Zr$_{3}$S(001) slab in Cmcm, top layer ZrS, then Zr by r2SCAN meta-GGA → work function 3.1 eV
G-phase MnAl$_{12}$(110) slab, top layer Al, then 2 Al by r2SCAN meta-GGA → work function 4.6 eV
L12 FePd$_{3}$(100) slab, top layer 2 Pd, then FePd by r2SCAN meta-GGA → work function 4.8 eV
CaIr$_{2}$P$_{2}$(10$\bar{1}$0) slab in P3$_{2}$21, top layer P, then Ir by r2SCAN meta-GGA → work function 4.7 eV
Ba3Ta4O12 in Im-3m, (310) surface, ending in BaTa2O2 over 4 O by r2SCAN meta-GGA → work function 2.3 eV
Ta$_{10}$Ga$_{6}$C(0001) slab in P$\bar{3}$1m, top layer a half-occupied layer of Ta, then Ta$_{3}$Ga$_{3}$ by r2SCAN meta-GGA → work function 3.8 eV
Fe$_{3}$AlC(01$\bar{1}$2) slab in R$\bar{3}$m, top layer FeAlC, then 2 Fe by r2SCAN meta-GGA → work function 4.4 eV
AlTi$_{2}$O$_{5}$(023) slab in Cmcm, top layer O, then 2 O by r2SCAN meta-GGA → work function 3.6 eV
EuHg in Pm-3m, (100) surface, ending in Eu over Hg by r2SCAN meta-GGA → work function 2.9 eV
Ti$_{4}$P$_{3}$(110) slab in I$\bar{4}$3d, top layer TiP, then 2 Ti by r2SCAN meta-GGA → work function 3.9 eV
Mg$_{2}$Pt(100) slab in I4/mcm, top layer Mg, then Mg by r2SCAN meta-GGA → work function 3.5 eV
BiRu2O6 in P-31m, (0001) surface, ending in Bi over 3 O by r2SCAN meta-GGA → work function 2.7 eV